Calculated properties

Formula; Space group; Case; Functional; Remark; Result
Ta6NiAl; Pm-3; -; PET-OMat-S (machine-learned potential); -; ΔEf -0.1 eV per atom
C12H6S6; C2/c; in the C12H6Se6 lattice; r2SCAN+D3(BJ); doubtful; conduction-band effective mass 2.24 m_0
Ga2SiSe; I-42d; -; MACE-MPA-0+D3(BJ) (machine-learned potential); -; "GH 24.21 GPa; Hill-averaged Young's modulus 64.30 GPa; elastic stiffness c11 91.57 GPa; elastic stiffness c12 51.44 GPa; elastic stiffness c13 49.56 GPa; elastic stiffness c33 77.97 GPa"
PbHg4S3Se2; I4mm; -; PET-OMAD-S (machine-learned potential); -; mean atomic volume 22 Å3/atom
BaPbSn2O6; Amm2; +0.5% isotropic strain within the (001) plane; PBEsol; -; conduction-band effective mass 0.35 m_0
TiSnSSe3; Cm; -; r2SCAN+D3(BJ); -; "lattice parameter a 13.74 Å; b-axis lattice constant 3.626 Å; lattice parameter c 6.486 Å; crystallographic density Dx 5.049 g/cm³; average nearest-neighbor distance ⟨dNN⟩ 2.552 Å; angle β between the conventional lattice vectors a and c 117.6 degrees"
CdPb4Se3Te2; Cm; -; MACE-MPA-0 (machine-learned potential); -; minimum optical phonon frequency ω_min at the Γ point (imaginary modes negative) 16.89 1/cm
Na3LaCl6; R3; -; PBEsol; -; ΔEf -2.1 eV per atom